* orthorhombic W$_{5}$Ti [Cmmm, orthorhombic]: r2SCAN hyperbolic bandwidth 0.00 eV, average interband dielectric loss factor ε″ over the 800–2500 nm band 46
* orthorhombic Mg$_{10}$SrBa [Pmmm, orthorhombic]: r2SCAN hyperbolic bandwidth 0.00 eV, average interband dielectric loss factor ε″ over the 800–2500 nm band 36